Computed values

vanadium aluminium carbide (P6₃/mmc, #194), diffusion of interstitial Cr / RPBE on r²SCAN geometries / magnetic moment of Cr (in the lowest state) 0.44 μB
dititanium nitride (P4₂/mnm, #136), Cr diffusion via vacancies, substitutional on the Ti site, paired with V_Ti / RPBE on r²SCAN geometries / magnetic moment of Cr (at the transition state) 1.41 μB